Computed values

[DFT (PBE)] PtNiCo2Si8 (space group P2/m, #10): average distance between Ni and its 8 nearest neighbours = 2.371 Å, average distance between Pt and its 8 nearest neighbours = 2.478 Å
[DFT (PBEsol)] Sn4Ni2CoAu (space group P2/m, #10): average distance between Ni and its 8 nearest neighbours = 2.626 Å, average distance between Co and its 8 nearest neighbours = 2.550 Å